First-principles data

1. an N dangling bond (backed by two Al and one Ga) near the interface of Si3N4 on the polar faces of Al0.25Ga0.75N, 0.8 Å into the Al0.25Ga0.75N from interface 2, the N face, (000-1), of Al0.25Ga0.75N against Si3N4, total charge +1, reaction: N-H + H on an anion → bare N + H2: r2SCAN (remark: one path at one site in one model; only H's modes are counted; not checked against measurements) ZPE correction to the forward barrier (H) -0.293 eV, ZPE correction to Ea,fwd with D in place of H -0.207 eV, ZPE correction to the reverse activation energy (H) -0.065 eV, ZPVE correction to the reverse reaction barrier with D -0.046 eV, ΔE_ZPE (reaction, H) -0.228 eV, zero-point vibrational energy (ZPVE) correction to the energy of reaction, deuterium case -0.161 eV
2. zincite (ZnO), Si(O) center: DD-RSH-CAM nearest-neighbour Si–O distance, charge state +4 1.64 Å, Δr(Si) from the lattice site, q = +4 2.17 Å, nearest-neighbour Si–O distance, charge state +2 1.66 Å, Δr(Si) from the lattice site, q = +2 2.58 Å
3. NiAl (space group Pm-3m), unsupported (110) film with a thickness of 0.61 nm, made, thickness: 3 atomic layers, top-side adsorbate: ordered N at 8.6 atoms/nm², temperature: 300 K, transport direction: [1-10]: RPBE on rescaled r2SCAN geometries (remark: not checked against measurements) ballistic conductance normalised to width 3.83 G₀/nm, ballistic Landauer conductance per cross-sectional area G/A 0.480 ×10¹⁵ S/m², (G_bal/A)/(G_bal/A)_bulk 0.481, conductivity ratio σ/σ_bulk assuming equal, constant relaxation times 0.191, ballistic conductance ratio G/G_clean (same crystallographic direction) 0.545
4. fragmentation of gaseous GeCl2I⁺ to GeClI⁺ and a neutral Cl atom: ωB97M-V//ωB97X-D3(BJ) (remark: not checked against measurements) dissociation energy at 0 K 3.34 eV